Within r2SCAN+rVV10, the band of the Si-O stretch of OH bonded to Si (mixed with the motion of the slab's own bonds; 4 modes per cell) on TMS-functionalized SiO$_2$(101) (α-cristobalite, 2.4 OTMS and 2.4 OH per nm²) (1.6 nm² surface cell) (remark: such values missed their lab check in r2SCAN+rVV10; one of several forms of this termination) is found to have a harmonic wavenumber (intensity-weighted mean) of 956 cm-1 and a harmonic wavenumber with D in place of H of 935 cm-1.
The band of the antisymmetric N-H stretch of NH2 bonded to Si (one mode per cell) at the reacting site after the step N-H* + SiMe3(NMe2) → N-SiMe3* + HNMe2 on silicon (100)-(2×1) surface with one NH$_2$ group and one hydrogen atom per dimer and the groups lined up on one side of the row (1.2 nm² surface cell) was studied in r2SCAN+rVV10 (remark: the product may have lower forms), where its harmonic wavenumber equals 3549 cm-1, its anharmonic wavenumber (Morse estimate) equals 3390 cm-1 and its harmonic wavenumber with D in place of H equals 2614 cm-1.
A defect pair of a hydrogen interstitial defect and a carbon-for-silicon substitution (H$_\text{i}$–C$_\text{Si}$) in β-Si$_3$N$_4$ (P6$_3$/m, no. 176) (charge -1, Cs symmetry, local vibrational mode: the 2nd highest of 4 found about its light atoms, a bend or wag of H across its bond to C) was studied in r²SCAN (remark: the defect has a further local mode, which wasn't calculated), where its harmonic wavenumber equals 1440 cm-1, its harmonic wavenumber (¹³C in place of ¹²C at the defect's C) equals 1438 cm-1 and its harmonic wavenumber (¹⁵N in place of ¹⁴N at an N 1.48 Å from the defect's C) equals 1439 cm-1.
Ca on Hf's site next to Si on Hf's site in monoclinic HfO2 (P21/c) (charge -2, C1 symmetry, local vibrational mode: the highest of 2, mainly a stretch of O-Si) was studied in PBEsol at r2SCAN's lattice (remark: its lab check passed, but had no case like this; the structure may be metastable in r2SCAN), where its harmonic wavenumber equals 961 cm-1.
P on Se's site next to interstitial H in 2H-WSe2 (P63/mmc) (2H polytype, at the measured lattice, charge 0, C3v symmetry, local vibrational mode: the highest of 4, mainly a stretch of P-H) was studied in r²SCAN, where its harmonic wavenumber equals 2444 cm-1 and its harmonic wavenumber (D in place of the defect's H) equals 1756 cm-1.
A loss peak (mostly the Si-H stretch of SiH bonded to three C) in the infrared difference spectrum (after less before, reacting groups only, field normal to the surface, 20 cm-1 line width) of the step Cl* + H* → HCl(g) (at two neighbouring top atoms (Si-Cl and Si-H)) on otherwise hydrogen-terminated 4H-SiC(0001) surface (1.0 nm² surface cell) was studied in r2SCAN+rVV10 (remark: the product may have lower forms), where its harmonic wavenumber equals 2193 cm-1.
The band of the rock of GeH3 bonded to Si (mixed with the motion of the slab's own bonds; 2 modes per cell) at the reacting site after the step GeH4(g) → GeH3* + H* (at the two atoms of one dimer (bare Si and bare Si)) on clean Si0.5Ge0.5(001)-2×1 (2.5 nm² surface cell) was studied in PBEsol (remark: the product may have lower forms), where its harmonic wavenumber (intensity-weighted mean) equals 447 cm-1.
A defect pair of a silicon-for-aluminum substitution and a carbon-for-oxygen substitution (SiAl–CO) in alpha-Al$_2$O$_3$ (charge -3, C1 symmetry, local vibrational mode: the highest of 2, shared by the defect's C and Si) was studied in PBEsol at r2SCAN's lattice (remark: its lab check passed, but had no case like this), where its harmonic wavenumber equals 1102 cm-1.